Calculated properties

Within DFT (LDA), wurtzite-type AlN with antimony substituted on 33.3% of the cation sites (zero stress, single Al32Sb16N48 SQS, monodomain state) (remark: not checked against measurements; the gap is narrow, which makes responses unsure) is found to have a piezoelectric constant e31 of 0.22 C/m², a piezoelectric constant e15 of 0.06 C/m² and an effective piezoelectric stress coefficient e31,f of a clamped film of -0.20 C/m².
The band of the antisymmetric N-H stretch of weakly hydrogen-bonded NH2 bonded to Ga (the higher in wavenumber of 2 such; 3 modes per cell) on GaN(0001) with NH2 and NH3 coadsorbed in a 3:1 ratio and occupying all top-layer Ga sites (1.0 nm² per periodic cell) was studied in rev-vdW-DF2 (remark: the slab has an unscreened polarization field), where its average length of the stretching bonds equals 1.024 Å.
A vacancy on the indium sublattice in zincblende InP [F-43m, cubic] (lowest-energy configuration for each charge state) was studied in hybrid DFT (HSE06), where its formation energy relative to the unstrained crystal at -1.5% hydrostatic volume strain, charge -3, Fermi energy at the valence band edge equals -142 meV, its formation energy relative to the unstrained crystal at +1.5% hydrostatic volume strain, charge -3, Fermi energy at the valence band edge equals 113 meV, its formation energy relative to the unstrained crystal at -2% biaxial strain in the (001) plane, most stable orientation, defect charge -3, Fermi energy at the valence band edge equals -424 meV, its formation energy relative to the unstrained crystal at +2% biaxial strain in the (001) plane, most stable orientation, defect charge -3, Fermi energy at the valence band edge equals -265 meV, its formation enthalpy change of the defect in charge state -3 with uniaxial loading along [110] to -1% strain, preferred orientation, Fermi energy at the valence-band edge equals -198 meV and its formation enthalpy change of the defect in charge state -3 with uniaxial loading along [110] to +1% strain, preferred orientation, Fermi energy at the valence-band edge equals -63 meV.
Si(i) diffusion in c-In2O3 (path: the lowest for long-range travel, charge +4) was studied in DFT-PBEsol (remark: not checked against measurements), where its lowest principal value of the elastic dipole difference, saddle point minus orientation-averaged ground state (positive = expansive) equals -16.9 eV, its ΔP2 (ΔP1 ≤ ΔP2 ≤ ΔP3), principal values of the saddle-point elastic dipole minus the orientation-averaged ground-state dipole, positive = expansive equals -2.1 eV and its highest principal value of the activation elastic dipole tensor (saddle point minus orientation-averaged ground state, positive for expansion) equals -0.7 eV.
The reaction O-H* + Hf(MeCp)2Me(OMe) → O-Hf(MeCp)2Me* + MeOH (Hf(MeCp)2Me(OMe) = methoxo(methyl)bis(methylcyclopentadienyl)hafnium) at a full inhibitor layer of aniline (bound by aniline + OH* → C6H6N* + H2O; 4.2 per nm²) on amorphous HfO2 with 6.7 OH per nm² (1.19 nm² cell, gas at 10 Pa) was studied in transition-state theory on ωB97M-V//r2SCAN+rVV10 (remark: not checked against measurements; a surface atom is drawn up, over an unknown barrier; from a constrained structure, not a true saddle; one patch of a glass that a learned potential made; with estimated vibrations), where its log10 of the surface reaction rate constant relative to the adsorbed state, k in s⁻¹, T = 250 °C equals -27.3.
One NO molecule in amorphous H12Si108 (a-Si:H, 10 at.% H) (single-cell bottleneck, center-to-nearest-atom distance 1.35 Å in the pristine glass, closest approach 2.09 Å between O and H) was studied in transition-state theory on r2SCAN+rVV10 (remark: not checked against measurements; a learned potential made the glass; the search can miss sites where the gas takes an electron or reacts; for the intact gas, which may also react with the glass; the gas reacts beyond the saddle; uncertain by an order of magnitude or more; a real film may be far more permeable), where its common logarithm of that cell's permeation coefficient in mol/(m s Pa) for a dilute gas at 25 °C equals -36.5, its common logarithm of that cell's permeation coefficient in mol/(m s Pa) for a dilute gas at 200 °C equals -28.7 and its common logarithm of that cell's permeation coefficient in mol/(m s Pa) for a dilute gas at 400 °C equals -24.7.
the SiCl2I + H⁻ channel of DEA to gaseous SiHCl2I was studied in r2SCAN-D4//ωB97X-D3(BJ) (remark: not checked against measurements), where its thermochemical reaction threshold ΔE(0 K) equals 2.86 eV.
an extra Ru atom in hydrogenated amorphous silicon carbonitride (SiCN:H) with 21% H (mean over cells' lowest sites) was studied in PBEsol on r2SCAN geometries (remark: not checked against measurements; the glass is a bond-switching model; the guest binds to a flaw of the glass in some cells; this method may prefer other sites; charge or spin leaves the guest in some cells; inside a band), where its (+/2+) double donor level above the valence band equals -0.30 eV.
A Ga atom (bonded to 6 O at 1.90 to 2.16 Å) in amorphous 1:4:1 indium-gallium-zinc oxide (pristine structure from quench run 2) was studied in DFT (r2SCAN) (remark: such values missed their lab check; a learned potential made the glass), where its ⁷¹Ga C_Q equals -21.4 MHz and its asymmetry parameter η of the electric field gradient tensor equals 0.68.
regular O site near the interface between amorphous InGa3Zn2O8 and amorphous HfO2 on top of it (2.5 Å into the amorphous InGa3Zn2O8 from interface 1, total charge +1, reaction: O-H → H on another O, sought towards the channel's middle) was studied in HISS (remark: one path at one site in one model; not checked against measurements), where its forward energy barrier equals 0.53 eV, its back-reaction barrier, Eb,rev equals 1.40 eV and its energy change of the reaction (products minus reactants) equals -0.87 eV.
An O atom (bonded to 2 Ga and 1 Zn; 3.62 Å from the defect) (the higher in coupling of 2 such) at interstitial H (charge -1; as a hydroxyl; nearest metals Ga at 2.4 Å, Zn at 2.6 Å, In at 2.9 Å, Zn at 3.0 Å and Zn at 3.0 Å) in amorphous 1:3:2 indium-gallium-zinc oxide was studied in DFT (r2SCAN) (remark: such values missed their lab check; a learned potential made the glass; metals trap two of the electrons, and in HSE06 such forms are almost never as stable as charge +1; includes a lasting rearrangement of the glass), where its ¹⁷O C_Q equals 5.87 MHz and its asymmetry parameter η of the electric field gradient tensor equals 0.37.
A surface Al atom (bonded to 3 O, and to N of the adsorbate; 0.4 Å above the adsorbate-free surface's top heavy atom) beside intact adsorbed SiH3(NiPr2) on bare, unpassivated (0001) surface of the α polymorph of Al2O3 (at a coverage of 0.73/nm²) was studied in PBEsol ΔSCF on r2SCAN+rVV10 geometries (remark: its lab check passed, but had no case like this; at best metastable, as a reacted form is lower), where its Al 2p3/2 CLS relative to the substrate component equals -0.34 eV.